Simulation summary

Cu4GaAl7O16 (space group P2/m, no. 10)
functional: r2SCAN+U
K0: 203 GPa

Y5Ir2Au (space group I4/mcm, no. 140)
functional: DFT-r2SCAN
K0: 76 GPa

Ca4Bi3 (space group I-43d, no. 220)
functional: r2SCAN+rVV10
K0: 39 GPa

Zr6O2N (space group Pnnm, no. 58)
functional: DFT-r2SCAN
K0: 168 GPa